With GGA-PBE, we obtain for orthorhombic HfTa₄C₅ (space group #71) (-0.5% strain applied along the [001] axis) a density of states within about 0.2 eV of the Fermi level of 0.268 states/eV per atom, an energy relative to the unstrained cell of 0.524 meV/atom and a uniaxial stress, positive in tension of -2.513 GPa.